Computed values

Task: estimate the LDA on r2SCAN+rVV10 geometries result for an isolated slab with 6 metal-atom layers built from bulk P42/nmc ZrO<sub>2</sub> in the (110) orientation (indexing cell 3.6 Å × 3.6 Å × 5.2 Å, HF uptake of 1 per 26 Å² per side) (remark: not checked against measurements; it may have no barrier to the lower form; only metastable).
Answer: surface energy (mean of both faces, relative to the crystal and free HF at 0 K) 0.55 J/m², energy relative to the bulk monoclinic (P21/c) phase and free HF at 0 K 205.4 meV per cation and energy change from the bare film (per HF taken up, negative if favorable) -2.649 eV

Q: What does r2SCAN on r2SCAN+rVV10 geometries give for a free-standing (101) film of 5 cation layers cut from non-polar orthorhombic (Pbcn) HfO2 (indexed on a 4.9 × 5.7 × 5.2 Å cell, bare) (remark: not checked against measurements)?
A: The surface energy (mean of both faces) is 1.79 J/m², the energy relative to the bulk monoclinic (P21/c) phase is 1005.1 meV per cation, the energy of the crystal that it was cut from relative to the bulk monoclinic (P21/c) phase is 92.7 meV per cation and the magnitude of the difference between its faces' vacuum levels is 0.00 eV.

Task: estimate the PBEsol on r2SCAN+rVV10 geometries result for an unsupported 3-cation-layer (111) slab cleaved from ferroelectric o-Hf<sub>0.5</sub>Zr<sub>0.5</sub>O<sub>2</sub> (Pca21) (P ∥ c, alternating Hf/Zr planes, 1 × (OH⁻ on the P+ face, H⁺ on the P− face) adsorbed per 45 Å²) (remark: not checked against measurements).
Answer: surface energy (mean of both faces, relative to the crystal and free H2O at 0 K) 0.97 J/m², energy relative to the bulk monoclinic (P21/c) phase and free H2O at 0 K 513.2 meV per cation, energy of the crystal that it was cut from relative to the bulk monoclinic (P21/c) phase 55.2 meV per cation and energy change from the bare film (per pair of charges put on the faces, taking up H2O, negative if favorable) -1.777 eV